We ran DFT-PBEsol on the (11-20) trigonal InZnMoF6 surface (P312, trigonal) (11.0 Å film) and found that its total magnetic moment per atom is 0.33 μ_B/atom.
When Sb4SSeTe4 (Cm) is calculated with r2SCAN+D3(BJ), the formation enthalpy is -0.16 eV/atom.
We ran SevenNet-l3i5 (machine-learned potential) on Bi_As (site 2 of 3) in rhombohedral Al2Ga4PAs5 (R3, rhombohedral) (1 in 20) and found that its substitution energy E_sub is 1.27 eV.
We ran vdW-DF2 on the (100) orthorhombic SnAu2SrS4 surface (I222, orthorhombic) (6.5 Å film) (remark: doubtful: it includes the strain energy of another functional's geometry) and found that its surface energy σ is 0.37 J m-2.